Crystal & Case & Method & Remark & ν̃_harm of the band's lowest-wavenumber component [cm^-1] & Upper end of the band's harmonic frequency range [cm^-1] \\
\hline
hydroxylated (0001) surface of α-Al2O3 at a bridging OH coverage of 15.3 nm⁻² & band of the O-C stretch of CH3 bonded to O (2 modes per cell) at the reacting site after the step O-H* + SiPh(OMe)3 → O-SiPh(OMe)2* + MeOH, in-plane cell area of 1.4 nm² & r2SCAN+rVV10 & such values missed their lab check in r2SCAN+rVV10; the product may have lower forms & 1088 & 1104 \\